Calculated properties

Task: estimate the rev-vdW-DF2 result for solid Ti(C9H20N3)2Cl2 (C9H20N3 has SMILES CCN=C([N-]C(C)(C)C)N(C)C) (molecular crystal, space group P21/c, 4 formula units per primitive cell, hypothetical packing copied from the Zr analogue, an ordered model of a disordered crystal).
Answer: ⟨Ti–Cl⟩ 2.344 Å, ⟨Ti–N⟩ 2.087 Å, smallest intermolecular C–C separation 3.21 Å, smallest intermolecular H–H separation 2.08 Å and shortest intermolecular carbon–hydrogen contact distance 2.71 Å